Computed values

crystal; symmetry; theory; result
BaNiP; No. 194; r²SCAN+rVV10; "width of the spectral range with hyperbolic behavior 0.30 eV; chroma C* 21; L* value 71; a* 10; b* component in CIE L*a*b* color space 18; lowest principal plasma energy 1.44 eV"
PtSeI; No. 131; r²SCAN+rVV10; "width of the spectral range with hyperbolic behavior 1.96 eV; chroma C* 8; L* value 78; a* -1; b* component in CIE L*a*b* color space 8; lowest principal plasma energy 0.87 eV"
ThAl3C; Cmcm; r2SCAN; "width of the spectral range with hyperbolic behavior 0.00 eV; chroma C* 3; L* value 82; a* 0.00; b* component in CIE L*a*b* color space 3; lowest principal plasma energy 3.32 eV"
Y7In3C2; Cmmm; r2SCAN; "width of the spectral range with hyperbolic behavior 0.00 eV; chroma C* 3; L* value 76; a* 2; b* component in CIE L*a*b* color space -2; lowest principal plasma energy 1.50 eV"
Zr6RuTe2; No. 189; r²SCAN+rVV10; "width of the spectral range with hyperbolic behavior 0.00 eV; chroma C* 3; L* value 79; a* 0.00; b* component in CIE L*a*b* color space 3; lowest principal plasma energy 2.17 eV"
lutetium disilicide; No. 63; r2SCAN; "width of the spectral range with hyperbolic behavior 0.00 eV; chroma C* 5; L* value 75; a* 4; b* component in CIE L*a*b* color space 3; lowest principal plasma energy 3.62 eV"
Pd3GaAl5; No. 156; r2SCAN; "width of the spectral range with hyperbolic behavior 0.00 eV; chroma C* 41; L* value 93; a* -8; b* component in CIE L*a*b* color space 41; lowest principal plasma energy 7.83 eV"
ThBi4Te; No. 129; r2SCAN; "width of the spectral range with hyperbolic behavior 1.47 eV; chroma C* 4; L* value 83; a* 0.00; b* component in CIE L*a*b* color space 4; lowest principal plasma energy 0.78 eV"
B2 PtAl; Pm-3m; r2SCAN; "width of the spectral range with hyperbolic behavior 0.00 eV; chroma C* 18; L* value 72; a* 10; b* component in CIE L*a*b* color space -14; lowest principal plasma energy 8.22 eV"
BaGa3Sn; No. 107; r2SCAN; "width of the spectral range with hyperbolic behavior 0.00 eV; chroma C* 3; L* value 81; a* 1; b* component in CIE L*a*b* color space -3; lowest principal plasma energy 1.98 eV"
Lu2SnC; No. 194; r²SCAN+rVV10; "width of the spectral range with hyperbolic behavior 0.61 eV; chroma C* 6; L* value 78; a* 1; b* component in CIE L*a*b* color space 5; lowest principal plasma energy 1.47 eV"
CaPtSb; No. 62; r2SCAN; "width of the spectral range with hyperbolic behavior 0.00 eV; chroma C* 4; L* value 67; a* -1; b* component in CIE L*a*b* color space -3; lowest principal plasma energy 3.22 eV"
Ta3Al5C2; P-3m1; r2SCAN; "width of the spectral range with hyperbolic behavior 0.00 eV; chroma C* 2; L* value 88; a* -1; b* component in CIE L*a*b* color space -2; lowest principal plasma energy 3.06 eV"
LiMgIn2; No. 25; r2SCAN; "width of the spectral range with hyperbolic behavior 0.00 eV; chroma C* 6; L* value 88; a* 5; b* component in CIE L*a*b* color space 2; lowest principal plasma energy 5.94 eV"
BaHg2Tl7; P4/mmm; r²SCAN+rVV10; "width of the spectral range with hyperbolic behavior 0.00 eV; chroma C* 3; L* value 91; a* -1; b* component in CIE L*a*b* color space 3; lowest principal plasma energy 2.99 eV"
BaZnSb2; No. 11; r²SCAN+rVV10; "width of the spectral range with hyperbolic behavior 0.00 eV; chroma C* 9; L* value 68; a* 5; b* component in CIE L*a*b* color space -8; solar absorption efficiency of a flat surface 57 %"
YNi4B; No. 191; r2SCAN; "width of the spectral range with hyperbolic behavior 0.00 eV; chroma C* 4; L* value 83; a* 0.00; b* component in CIE L*a*b* color space 4; lowest principal plasma energy 2.85 eV"
PbHf2N3; No. 166; r²SCAN+rVV10; "width of the spectral range with hyperbolic behavior 0.73 eV; chroma C* 5; L* value 61; a* 4; b* component in CIE L*a*b* color space -1; lowest principal plasma energy 0.44 eV"
Cu5Zn4Ga; P4/nmm; r2SCAN; "width of the spectral range with hyperbolic behavior 0.00 eV; chroma C* 7; L* value 76; a* 6; b* component in CIE L*a*b* color space -4; lowest principal plasma energy 8.48 eV"
LiMg2In2; Cmcm; r2SCAN; "width of the spectral range with hyperbolic behavior 0.00 eV; chroma C* 0.00; L* value 92; a* 0.00; b* component in CIE L*a*b* color space 0.00; lowest principal plasma energy 4.03 eV"
damiaoite (PtIn2); -; r2SCAN; "width of the spectral range with hyperbolic behavior 0.00 eV; chroma C* 29; L* value 83; a* 7; b* component in CIE L*a*b* color space 28; lowest principal plasma energy 7.96 eV"
Pd4Al3Si; No. 146; r2SCAN; "width of the spectral range with hyperbolic behavior 0.00 eV; chroma C* 3; L* value 77; a* -2; b* component in CIE L*a*b* color space 3; lowest principal plasma energy 4.52 eV"
BaAl6Ge2; No. 123; r2SCAN; "width of the spectral range with hyperbolic behavior 0.14 eV; chroma C* 6; L* value 82; a* 5; b* component in CIE L*a*b* color space -4; lowest principal plasma energy 3.38 eV"
Li2MgIn3; No. 51; r2SCAN; "width of the spectral range with hyperbolic behavior 0.00 eV; chroma C* 1; L* value 91; a* 1; b* component in CIE L*a*b* color space 0.00; lowest principal plasma energy 4.52 eV"